Calculated properties

When triclinic BeAg2SiTe3Se (P1, no. 1) is calculated with DFT (PBEsol), the bulk modulus B is 56 GPa.

When Ti$_2$NiAl$_3$ (P6$_3$/mmc, no. 194) is calculated with r2SCAN meta-GGA (remark: doubtful), the bulk modulus B is 133 GPa.